Computed values

At the r²SCAN level, the ilmenite cadmium titanate (0001) surface (space group No. 148) (remark: about 1.3 eV more on a face of like energy) shows a semilocal electron affinity of 2.30 eV and a semilocal ionisation energy of 5.82 eV.
According to r²SCAN+rVV10, the (001) surface of Mg3Hg2Se5 (space group I-4m2) has a semilocal electron affinity of 4.71 eV and a semilocal ionisation energy of 5.68 eV.